Calculated properties

Na2LiSbSe4 (space group I-4); DD-r2SCANH; onset of strong absorption (10 per μm) 3.574 eV; reflectance at 589 nm 15.62 %; refractive index at 589 nm 2.307; extinction coefficient at 589 nm 0.000; refractive index at 193 nm 2.592; extinction coefficient at 193 nm 1.705
CdSc2SnO6 (space group R3), -0.5% uniaxial strain along [0001]; r2SCANh; onset of strong absorption (10 per μm) 5.161 eV; reflectance at 589 nm 11.45 %; refractive index at 589 nm 2.023; extinction coefficient at 589 nm 0.000; refractive index at 193 nm 2.663; extinction coefficient at 193 nm 0.612
SrTa2O6 (space group P4/mmm), +2% biaxial strain in the (001) plane; r²SCAN; onset of strong absorption (10 per μm) 3.764 eV; reflectance at 589 nm 15.32 %; refractive index at 589 nm 2.286; extinction coefficient at 589 nm 0.000; refractive index at 193 nm 1.733; extinction coefficient at 193 nm 1.817
PbMg2Cl6 (space group P-31m); GGA-PBEsol; onset of strong absorption (10 per μm) 4.200 eV; reflectance at 589 nm 12.25 %; refractive index at 589 nm 2.077; extinction coefficient at 589 nm 0.000; refractive index at 193 nm 1.301; extinction coefficient at 193 nm 0.765
ordered Cd0.8Zn0.2S (space group I-4m2), -2.4% biaxial strain in the (001) plane, other dimensions held; GGA-PBEsol; onset of strong absorption (10 per μm) 2.861 eV; reflectance at 589 nm 21.37 %; refractive index at 589 nm 2.692; refractive index at 193 nm 2.245; extinction coefficient at 193 nm 1.907
HfSn2PtS8 (space group P3m1), +1.2% biaxial strain in the (0001) plane; HSE; onset of strong absorption (10 per μm) 2.451 eV; reflectance at 589 nm 29.69 %; refractive index at 589 nm 3.394; extinction coefficient at 589 nm 0.027; refractive index at 193 nm 2.629; extinction coefficient at 193 nm 1.862
CsRbI2O6 (space group Pm), on the lattice of CsKI2O6; DD-RSH-CAM; onset of strong absorption (10 per μm) 6.210 eV; reflectance at 589 nm 7.899 %; refractive index at 589 nm 1.782; extinction coefficient at 589 nm 0.000; refractive index at 193 nm 2.337; extinction coefficient at 193 nm 0.245
Fr2TeCl6 (space group Fm-3m), +0.8% biaxial strain in the (110) plane; HSE; onset of strong absorption (10 per μm) 3.805 eV; reflectance at 589 nm 9.998 %; refractive index at 589 nm 1.925; extinction coefficient at 589 nm 0.000; refractive index at 193 nm 2.071; extinction coefficient at 193 nm 1.419
Y2ZnSnO6 (space group C2/m), at 5 GPa; DD-RSH-CAM; onset of strong absorption (10 per μm) 7.448 eV; reflectance at 589 nm 9.388 %; refractive index at 589 nm 1.883; extinction coefficient at 589 nm 0.000; refractive index at 193 nm 2.197; extinction coefficient at 193 nm 0.006
SbGaO3 (space group Pnma); LAK; onset of strong absorption (10 per μm) 3.324 eV; reflectance at 589 nm 18.88 %; refractive index at 589 nm 2.537; extinction coefficient at 589 nm 0.000; refractive index at 193 nm 2.473; extinction coefficient at 193 nm 1.523
wadsleyite (Mg2SiO4) (space group Imma); GGA-PBEsol; onset of strong absorption (10 per μm) 6.202 eV; reflectance at 589 nm 7.808 %; refractive index at 589 nm 1.776; extinction coefficient at 589 nm 0.000; refractive index at 193 nm 2.055; extinction coefficient at 193 nm 0.176 [observed: refractive index 1.702 (beta, mean index of birefringent phase)]
As2TeO6 (space group Cmce); r²SCAN; onset of strong absorption (10 per μm) 3.636 eV; reflectance at 589 nm 13.51 %; refractive index at 589 nm 2.157; extinction coefficient at 589 nm 0.090; refractive index at 193 nm 2.052; extinction coefficient at 193 nm 0.770
LuTaO4 (space group I4_1/amd); HSE; onset of strong absorption (10 per μm) 7.065 eV; reflectance at 589 nm 9.719 %; refractive index at 589 nm 1.906; extinction coefficient at 589 nm 0.000; refractive index at 193 nm 2.374; extinction coefficient at 193 nm 0.012
CsKCa2As2 (space group P4mm); HSE; onset of strong absorption (10 per μm) 2.847 eV; reflectance at 589 nm 21.10 %; refractive index at 589 nm 2.699; extinction coefficient at 589 nm 0.003; refractive index at 193 nm 1.050; extinction coefficient at 193 nm 1.329
SiC2N4 (space group Pn-3m), +3.6% biaxial strain in the (111) plane; DD-PBE0; onset of strong absorption (10 per μm) 7.559 eV; reflectance at 589 nm 4.514 %; refractive index at 589 nm 1.540; extinction coefficient at 589 nm 0.000; refractive index at 193 nm 1.825; extinction coefficient at 193 nm 0.000
InAl5As4P2 (space group P3m1), at 4 GPa; GGA-PBEsol; onset of strong absorption (10 per μm) 2.777 eV; reflectance at 589 nm 32.70 %; refractive index at 589 nm 3.671; extinction coefficient at 589 nm 0.038; refractive index at 193 nm 1.196; extinction coefficient at 193 nm 2.716
Al4B2N2As3P (space group P1), at 15 GPa; r²SCAN; onset of strong absorption (10 per μm) 2.853 eV; reflectance at 589 nm 28.00 %; refractive index at 589 nm 3.245; extinction coefficient at 589 nm 0.088; refractive index at 193 nm 2.600; extinction coefficient at 193 nm 2.582
BaCrO4 (space group Pnma); HSE; onset of strong absorption (10 per μm) 4.253 eV; reflectance at 589 nm 12.80 %; refractive index at 589 nm 2.114; extinction coefficient at 589 nm 0.000; refractive index at 193 nm 2.261; extinction coefficient at 193 nm 1.064 [observed: refractive index 1.96 (hashemite, at 589 nm, orthorhombic)]
AlSCl (space group R3m), +0.8% uniaxial strain along [11-20]; rev-vdW-DF2; onset of strong absorption (10 per μm) 4.742 eV; reflectance at 589 nm 13.54 %; refractive index at 589 nm 2.165; extinction coefficient at 589 nm 0.000; refractive index at 193 nm 2.209; extinction coefficient at 193 nm 1.608
PbCu3InS4 (space group Ama2), on the lattice of BaCu3InS4; r²SCAN; onset of strong absorption (10 per μm) 1.749 eV; reflectance at 589 nm 35.41 %; refractive index at 589 nm 3.584; extinction coefficient at 589 nm 1.087; refractive index at 193 nm 1.882; extinction coefficient at 193 nm 1.990
4H-ZnS, -0.5% biaxial strain in the (11-20) plane; GW (G0W0 from r2SCAN); onset of strong absorption (10 per μm) 4.830 eV; reflectance at 589 nm 16.09 %; refractive index at 589 nm 2.340; extinction coefficient at 589 nm 0.000; refractive index at 193 nm 3.147; extinction coefficient at 193 nm 1.211 [observed: unstrained ZnS (phase not stated): refractive index 2.36 (at 600 nm)]
Li7TaO6 (space group R3); SCAN; onset of strong absorption (10 per μm) 5.285 eV; reflectance at 589 nm 9.542 %; refractive index at 589 nm 1.894; extinction coefficient at 589 nm 0.000; refractive index at 193 nm 1.874; extinction coefficient at 193 nm 1.178
RhSnS (space group P2_1/c); HSE; onset of strong absorption (10 per μm) 1.201 eV; reflectance at 589 nm 46.43 %; refractive index at 589 nm 4.473; extinction coefficient at 589 nm 1.856; refractive index at 193 nm 1.497; extinction coefficient at 193 nm 2.100
Si2C3 (space group C2/m); HSE; onset of strong absorption (10 per μm) 3.423 eV; reflectance at 589 nm 25.83 %; refractive index at 589 nm 3.067; extinction coefficient at 589 nm 0.000; refractive index at 193 nm 3.179; extinction coefficient at 193 nm 1.662